r2SCAN run on Pb₂OSe(001) surface in P2₁/m, no. 11 finished: IP = 5.00 eV
r2SCAN run on Hf₇Ca₂O₁₆(11-23) surface in R-3, no. 148 finished: IP = 6.71 eV
r2SCAN run on rock-salt ZnO(100) surface finished: IP = 5.23 eV [observed: ZnO (P63mc): ionisation energy = 7.3 eV (n-type, depends on adsorbed gases)]
r2SCAN run on TmVO4 in I41/amd, (100) surface (remark: 4f levels left out) finished: IP = 7.66 eV
r2SCAN+rVV10 run on SnO in Cmce, (001) surface finished: IP = 5.49 eV [observed: SnO (P4/nmm): ionisation energy = 4.65 eV (film, p-type, measured in air, photoelectron spectroscopy in air)]
r2SCAN run on Ti₂CaSrO₆(010) surface in Pmc2₁, no. 26 finished: IP = 6.15 eV
r2SCAN+rVV10 run on Bi₂LuO₄Cl(001) surface in P4/mmm, no. 123 finished: IP = 6.75 eV
r2SCAN run on BeCaO₂(01-12) surface in P3₁21, no. 152 finished: IP = 5.37 eV
r2SCAN+rVV10 run on AlKTe₂(110) surface in I4/mcm, no. 140 finished: IP = 3.40 eV
r2SCAN run on AgBS₂(110) surface in I-42d, no. 122 finished: IP = 5.88 eV
r2SCAN run on BaSb₂O₆(0001) surface in P-31m, no. 162 finished: IP = 4.64 eV
r2SCAN run on CdAlSbTe in R3m, (11-20) surface finished: IP = 5.29 eV
r2SCAN+D4 run on GeSiSe₃(001) surface in C2/m, no. 12 finished: IP = 5.20 eV
r2SCAN run on YKSiS₄(001) surface in P2₁, no. 4 finished: IP = 4.47 eV
r2SCAN run on Al₃AgP₂Te₂(001) surface in P-4m2, no. 115 finished: IP = 4.12 eV
r2SCAN run on YAsP₄(100) surface in P2₁/m, no. 11 finished: IP = 4.77 eV
r2SCAN run on ZnAlSbTe in Pmn21, (010) surface finished: IP = 4.96 eV
r2SCAN+rVV10 run on Cs₂SiSe₄(11-1) surface in C2/m, no. 12 finished: IP = 4.45 eV
r2SCAN run on In₂Si₂O₇(010) surface in P2₁/c, no. 14 finished: IP = 7.64 eV
r2SCAN run on Fe₂TlCl₆(10-10) surface in P-31m, no. 162 finished: IP = 6.31 eV
r2SCAN run on ZnCu₂SiSe₂S₂(100) surface in C2, no. 5 finished: IP = 4.86 eV
r2SCAN run on ZnCdSeS(11-20) surface in R3m, no. 160 finished: IP = 5.83 eV
r2SCAN+U run on Mo₂FeTlO₈(101) surface in Pnma, no. 62 finished: IP = 7.06 eV
r2SCAN run on GeSi2O6 in C2, (001) surface finished: IP = 8.85 eV